Computed values

compound & case & method & remark & quadrupole coupling C_Q of ¹⁷O [MHz] \\
\hline
amorphous InGaZnO4 of low density (5.53 g/cm³) & O atom (bonded to 1 In and 2 Ga at 1.83 to 2.30 Å), defect-free, quenched sample 6 & LAK on r²SCAN geometries & such values missed their lab check; a learned potential made the glass & -4.30 \\